{"compound": "Ir4Cu3", "space_group": "R3", "system": "at 5 GPa", "method": "r2SCAN meta-GGA", "lattice constant a [Å]": 6.961, "lattice parameter c [Å]": 6.504, "crystallographic density Dx [g cm⁻³]": 17.51, "average nearest-neighbor distance [Å]": 2.601, "min. Ir–1NN distance [Å]": 2.615, "d_max from Ir to its first coordination shell [Å]": 2.662}
{"compound": "TiSe", "space_group": "Pnma", "method": "AM05", "near-Fermi-level density of states (DOS, window half-width ≈ 0.4 eV) [states/eV per atom]": 0.618}